Simulation summary

a Mg5Rh4Ga2(0 0 1) slab [P-1] (14.9 Å film) was studied in hybrid DFT (HSE06), where its theoretical band gap equals 0.00 eV.

Co5RuGe2Si [Amm2] was studied in hybrid DFT (HSE06) (remark: doubtful: it relaxed to a cell whose proportions differ from the given one's by over 8%), where its theoretical band gap equals 0.00 eV.

Within DFT (LDA), LiNbO3-type ZnSnO3 is found to have a theoretical band gap of 1.38 eV. When ZnSnO3 (R3c) is measured, the band gap is 3.4 eV.

Within DD-r²SCANH, ZrMo2O8 [P-3m1] is found to have a theoretical band gap of 5.85 eV.

Within DFT (r2SCAN), scheelite-type KTcO4 is found to have a theoretical band gap of 3.74 eV.

Within hybrid DFT (HSE06), ordered ZnGeAs0.5Sb1.5 [C2] is found to have a theoretical band gap of 0.53 eV.

Within DFT (LDA), Ta5Rh4Pt [P4/mmm] is found to have a theoretical band gap of 0.00 eV.

Within DFT-PBEsol, a CdInSbS(11-20) slab [R3m] (4.4 Å film) is found to have a theoretical band gap of 1.89 eV.

Within HSE03, a Nb2CuSi2(0 1 0) slab [Immm] (12.9 Å film) is found to have a theoretical band gap of 0.00 eV.

Within HISS, a (0001) film of BaMo3Te3 (about 11 Å thick, with Sr for the outermost Ba) is found to have a theoretical band gap of 0.00 eV.

Within hybrid DFT (HSE06), a (0001) film of HfTa2Nb2 (about 10 Å thick (on the ordered crystal's own axes), with Mo for the outermost Ta) is found to have a theoretical band gap of 0.00 eV.

B2S2O9 [C2] was studied in HSE06+D3, where its theoretical band gap equals 9.33 eV.

a CrWCN(11-20) slab [P3m1] (8.4 Å film) was studied in hybrid DFT (HSE06), where its theoretical band gap equals 0.00 eV.

Within hybrid DFT (HSE06), an Y2MnAsO8(1 0 0) slab [I-4m2] (7.1 Å film) is found to have a theoretical band gap of 3.21 eV.

Pb4SO7 [R3] was studied in MS2, where its theoretical band gap equals 0.00 eV.

Within DFT (LDA), the (001) surface of Mg2C3 [Pnnm] (5.6 Å film) is found to have a theoretical band gap of 0.74 eV.

Within r²SCAN+rVV10, a ThNiPb(1 1 0) slab [F-43m] (9.3 Å film) is found to have a theoretical band gap of 0.18 eV.

AlNbO4 [I4_1md] was studied in DFT-PBEsol, where its theoretical band gap equals 2.10 eV.

Within r²SCAN+SOC, ordered SrPtGa0.5Al0.5 [Ibam] is found to have a theoretical band gap of 0.00 eV.

Within hybrid DFT (HSE06), a Sc2IrAg(1 1 0) slab [Fm-3m] (9.3 Å film) is found to have a theoretical band gap of 0.00 eV.

a Hf2Sb(0 0 1) slab [I4/mmm] (9.4 Å film) was studied in hybrid DFT (HSE06), where its theoretical band gap equals 0.00 eV.

Within HISS, a Zr2AgAl2(1 0 0) slab [P4/mbm] (6.6 Å film) is found to have a theoretical band gap of 0.00 eV.

an ordered Sn0.5Ge0.5O2(1 0 0) slab [I4_1md] (9.8 Å film) was studied in HISS, where its theoretical band gap equals 3.46 eV.

Within DFT (LDA), Ca2HgBr6 [C2/m] is found to have a theoretical band gap of 1.80 eV.

The (100) surface of GaAl2As3 [Cmc21] (12.0 Å film) was studied in DFT (r2SCAN), where its theoretical band gap equals 1.69 eV.

CuS2C2O6F6 [P-1] was studied in PBEsol+DMFT, where its theoretical band gap equals 5.12 eV.

a SrHfP2(11-20) slab [R3m] (9.6 Å film) was studied in hybrid DFT (HSE06), where its theoretical band gap equals 0.27 eV.

ordered BeSiP0.5Sb0.5As [P1] was studied in B1WC, where its theoretical band gap equals 1.01 eV.

Within DFT (r2SCAN), Sc3Pd2Ga4 [P-6] is found to have a theoretical band gap of 0.00 eV.

a Zr3C2N(10-10) slab [P-3m1] (11.4 Å film) was studied in SCAN+rVV10, where its theoretical band gap equals 0.00 eV.

a SrLa2(10-11) slab [P-3m1] (12.4 Å film) was studied in hybrid DFT (HSE06), where its theoretical band gap equals 0.00 eV.

Cu5Sn [R32] was studied in vdW-DF3-opt2, where its theoretical band gap equals 0.00 eV. Experiment gives Cu5Sn (phase not stated) a band gap of 0 eV (metallic, no gap).